DFT results

- C vacancy with added H near the interface of nitrided SiO2 on the polar faces of 4H-SiC, nitrided SiO₂/4H-SiC interface 1 (Si face, (0001)), 3.8 Å into the 4H-SiC: HISS (remark: one site in one model; one charge is only metastable; the passivant doesn't stay bonded at the defect; the defect moves or rebonds away from this site; the same calculation in HSE06 missed its lab check) thermodynamic transition level ε(-1/-2) relative to the 4H-SiC valence band maximum 3.68 eV